First-principles data

At the PET-OMAD-S (machine-learned potential) level, In2Ga5P4As3 (Cm) shows a min. optical phonon freq. at Γ (imag. as negative) of 49.24 cm^-1.
At the vdW-DF2 level, GaAlB2P4 (Amm2) (ε_biax = -3% in the (001) plane) shows a min. optical phonon freq. at Γ (imag. as negative) of 108.4 cm^-1.
At the HSE06 level, FeCo2PdN (P4/mmm) (+1.12% shear deformation between [110] and [001]) shows a min. optical phonon freq. at Γ (imag. as negative) of 153.7 cm^-1.
At the PBEsol level, CdHgSe2 (R3m) shows a min. optical phonon freq. at Γ (imag. as negative) of 26.20 cm^-1 and an in-plane (⊥ c) lattice thermal conductivity at room temperature of 2.043 W/mK.